We ran r2SCAN+rVV10 on GaLaSb2 (C222_1, #20) and found that its La 5d orbital occupancy per atom is 2.2, its occupied La 5d band center relative to the Fermi level is -2.28 eV, its La 4f orbital occupancy per atom is 0.2, its occupied La 4f band center relative to the Fermi level is -1.32 eV, its Ga 4s orbital occupancy per atom is 1.2 and its occupied Ga 4s band center relative to the Fermi level is -5.91 eV.
When BaSrCdBiSb (Cmc21) is calculated with r2SCAN+rVV10, the Bi 6p orbital occupancy per atom is 4.8, the occupied Bi 6p band center relative to the valence band maximum is -1.42 eV, the Sb 5s orbital occupancy per atom is 1.8, the occupied Sb 5s band center relative to the valence band maximum is -8.70 eV, the Sb 5p orbital occupancy per atom is 4.8 and the occupied Sb 5p band center relative to the valence band maximum is -1.65 eV.
When Ba5In5Sn (P-6m2, #187) is calculated with r2SCAN meta-GGA, the Sn 5s orbital occupancy per atom is 1.7, the occupied Sn 5s band center relative to the Fermi level is -6.21 eV, the Sn 5p orbital occupancy per atom is 4.1 and the occupied Sn 5p band center relative to the Fermi level is -0.82 eV.
We ran r2SCAN meta-GGA on BaIn6 (P4/nbm, #125) and found that its Ba 5p orbital occupancy per atom is 5.9, its occupied Ba 5p band center relative to the Fermi level is -14.00 eV, its In 5s orbital occupancy per atom is 1.2, its occupied In 5s band center relative to the Fermi level is -5.33 eV, its In 5p orbital occupancy per atom is 2.1 and its occupied In 5p band center relative to the Fermi level is -2.76 eV.
When La6RuI10 (P-1) is calculated with r2SCAN+rVV10, the I 5p orbital occupancy per atom is 5.3 and the occupied I 5p band center relative to the valence band maximum is -4.09 eV.
We ran r2SCAN+rVV10 on ClF6O2Ru (P2/c, #13) and found that its Ru 4d orbital occupancy per atom is 5.2, its occupied Ru 4d band center relative to the valence band maximum is -4.20 eV, its Cl 3p orbital occupancy per atom is 2.4, its occupied Cl 3p band center relative to the valence band maximum is -7.82 eV, its O 2p orbital occupancy per atom is 4.2 and its occupied O 2p band center relative to the valence band maximum is -4.27 eV.
When Hf2NbPt (P4/mmm, #123) is calculated with r2SCAN meta-GGA, the Hf 5d orbital occupancy per atom is 3.0, the occupied Hf 5d band center relative to the Fermi level is -2.19 eV, the Nb 4d orbital occupancy per atom is 4.4, the occupied Nb 4d band center relative to the Fermi level is -1.45 eV, the Pt 5d orbital occupancy per atom is 8.9 and the occupied Pt 5d band center relative to the Fermi level is -4.13 eV.
When C2H8Br2N2Zn (Ima2, #46) is calculated with r2SCAN+rVV10, the N 2p orbital occupancy per atom is 4.1, the occupied N 2p band center relative to the valence band maximum is -5.41 eV, the H 1s orbital occupancy per atom is 0.6, the occupied H 1s band center relative to the valence band maximum is -5.53 eV, the Zn 3d orbital occupancy per atom is 10 and the occupied Zn 3d band center relative to the valence band maximum is -5.10 eV.
We ran r2SCAN+rVV10 on C16H10CoN12 (C2/m, #12) and found that its Co 3d orbital occupancy per atom is 7.2, its occupied Co 3d band center relative to the valence band maximum is -1.88 eV, its C 2p orbital occupancy per atom is 2.6, its occupied C 2p band center relative to the valence band maximum is -5.33 eV, its N 2p orbital occupancy per atom is 3.5 and its occupied N 2p band center relative to the valence band maximum is -5.11 eV.
We ran r2SCAN meta-GGA on CeINbO4 (C2/m, #12) and found that its O 2p orbital occupancy per atom is 4.7, its occupied O 2p band center relative to the Fermi level is -3.89 eV, its I 5p orbital occupancy per atom is 5.1 and its occupied I 5p band center relative to the Fermi level is -2.11 eV.
When PtSnTi6 (Pm-3, #200) is calculated with r2SCAN meta-GGA, the Sn 5p orbital occupancy per atom is 3.3 and the occupied Sn 5p band center relative to the Fermi level is -3.15 eV.
When KDySiS4 (P21) is calculated with r2SCAN meta-GGA, the K 3p orbital occupancy per atom is 6.0, the occupied K 3p band center relative to the valence band maximum is -12.80 eV, the Dy 5d orbital occupancy per atom is 1.7, the Si 3p orbital occupancy per atom is 2.2, the S 3p orbital occupancy per atom is 4.8 and the occupied S 3p band center relative to the valence band maximum is -1.81 eV.